First-principles data

| Compound | Space group | Method | Cell parameter a [angstrom] | Lattice constant b [angstrom] | Unit-cell edge length c [angstrom] |
|---|---|---|---|---|---|
| MgCdZn2O4 | Pm | DFT-r2SCAN | 5.349 | 3.315 | 5.821 |